When IrF adsorbed on Ir(111) already carrying 3.9 CO adsorbates per square nanometre (1.03 nm² cell) is calculated with optB88-vdW//rev-vdW-DF2 (remark: the same calculation in rev-vdW-DF2 missed its lab check on clean surfaces), the formation energy (against Ir(s), HF(g) and H2(g)) is 0.97 eV and the change in adsorption energy from the clean surface (positive if weaker) is 0.40 eV.
When near-interface N vacancy in Si$_{4}$O$_{5}$N$_{2}$/Si(001) (1.7 Å into the amorphous Si4O5N2 from interface 1, at a site bonded to 3 Si, Fermi level at the VBM of Si, against N2 molecules) is calculated with HISS (remark: one site in one model; a lower state of another sort isn't counted; not checked against measurements), the formation energy (charge 0) is 5.32 eV.
When SiC/Al$_{3}$Sc(111) with mixed Al/Sc termination is calculated with rev-vdW-DF2 (remark: this method missed its lab check), the formation energy (against CH4(g), SiH4(g) and H2(g)) is 1.83 eV.
When CHCHO adsorbed on Rh(111) is calculated with r²SCAN+rVV10//rev-vdW-DF2 (remark: the same calculation in rev-vdW-DF2 missed its lab check; the slab's lower magnetic state isn't used), the formation energy (against CH4(g), H2O(g) and H2(g)) is 2.31 eV.
When Mo(N(CH3)2)2 adsorbed on Mo/N-terminated β-Mo2N(001) is calculated with r²SCAN+rVV10//rev-vdW-DF2 (remark: the same calculation in rev-vdW-DF2 missed its lab check), the formation energy (against Mo(s), CH4(g), NH3(g) and H2(g)) is 2.45 eV.
We ran rev-vdW-DF2 on NH$_{2}$/Pt(111) (remark: this method missed its lab check) and found that its formation energy (against NH3(g) and H2(g)) is -0.17 eV.
We ran RPBE//rev-vdW-DF2 on CH$_{2}$C/Mo(321) (remark: the same calculation in rev-vdW-DF2 missed its lab check) and found that its formation energy (against CH4(g) and H2(g)) is 1.94 eV.
When atomic Si adsorbed on Si-terminated PtSi(011) (axes b < a < c) is calculated with RPBE//rev-vdW-DF2 (remark: the same calculation in rev-vdW-DF2 missed its lab check), the formation energy (against SiH4(g) and H2(g)) is 0.24 eV.
When AlClI adsorbed on Al-terminated γ-TiAl(110) is calculated with rev-vdW-DF2 (remark: this method missed its lab check), the formation energy (against Al(s), HCl(g), HI(g) and H2(g)) is -3.56 eV.
We ran optB88-vdW//rev-vdW-DF2 on atomic N adsorbed on Hf/N-terminated HfN(100) (remark: the same calculation in rev-vdW-DF2 missed its lab check; the program warned about an electronic state) and found that its formation energy (against NH3(g) and H2(g)) is 0.97 eV.
When CCHCO/Ru(10$\bar{1}$5) is calculated with RPBE//rev-vdW-DF2 (remark: the same calculation in rev-vdW-DF2 missed its lab check), the formation energy (against CH4(g), H2O(g) and H2(g)) is 4.39 eV.
We ran DFT-HSE06 on interstitial O in amorphous In-Ga-Zn oxide (In:Ga:Zn = 2:1:1) (at a site where it rests at charge 0 as a peroxide ion, with O bonded to In at 2.25 Å, In at 2.38 Å, In at 2.43 Å, and O bonded to In at 2.27 Å, Ga at 2.34 Å, In at 2.47 Å, Fermi level at the conduction band minimum, against ½O2) (remark: a learned potential made the glass; not checked against measurements, and a related check on crystals missed; one site in one model) and found that its formation energy (charge 0) is 0.75 eV.